Simulation summary

## a free-standing (111) film of 5 cation layers cut from cubic (fluorite, Fm-3m) CeO2, with 3 H2O taken up on each face per 51 Å² cell
r²SCAN+rVV10 results
remark: not checked against measurements; sensitive to the arrangement of H; the k-mesh can miss a band edge
ionization energy of the surface with the higher vacuum level: 6.53 eV
E_vac − E_VBM at the surface with the lower E_vac: 6.11 eV
electron affinity of the surface with the higher vacuum level: 4.43 eV
electron affinity (E_vac − EC), lower-E_vac surface: 4.00 eV
computed band-gap energy (counting any surface states): 2.10 eV

## unsupported 8-cation-layer (101) slab cleaved from ferroelectric o-Hf0.5Zr0.5O2 (Pca21), polar direction c, Hf/Zr/Hf/Zr plane sequence, each surface loses 2 O per 37 Å² cell and gains 2 F per O lost
one-shot HSE06 on r²SCAN+rVV10 orbitals and geometries results
remark: not checked against measurements; it may have no barrier to the lower form; only metastable; the k-mesh can miss a band edge
ionization energy (IE) of the surface toward which the polarization points: 8.53 eV
ionization potential (IP) of the negative polar face: 10.34 eV
P+ surface electron affinity: 3.44 eV
depth of the conduction band minimum below the vacuum level of the negative polar face: 5.25 eV
computed band-gap energy (counting any surface states): 5.09 eV

## unsupported 8-cation-layer (011) slab cleaved from ferroelectric o-HfO2 (Pca21), P ∥ c, 4 H2O(ads) per face and 1 H⁺ transferred (+ face → − face) per 37 Å² cell
r²SCAN+rVV10 results
remark: not checked against measurements; some molecules are loosely bound and turn easily; sensitive to the arrangement of H; the k-mesh can miss a band edge
ionization energy (IE) of the surface toward which the polarization points: 7.03 eV
ionization potential (IP) of the negative polar face: 5.45 eV
P+ surface electron affinity: 2.35 eV
depth of the conduction band minimum below the vacuum level of the negative polar face: 0.77 eV
computed band-gap energy (counting any surface states): 4.68 eV

## free-standing (101) slab of tetragonal (P42/nmc) ZrO2 with 5 cation layers, indices for (a, b, c) = (3.6, 3.6, 5.2) Å, 6 H2O(ads) per 45 Å² on each side
r²SCAN+rVV10 results
remark: not checked against measurements; some molecules are loosely bound and turn easily; sensitive to the arrangement of H; the k-mesh can miss a band edge
ionisation potential averaged over the two faces: 5.84 eV
electron affinity averaged over both surfaces: 1.08 eV
computed band-gap energy (counting any surface states): 4.77 eV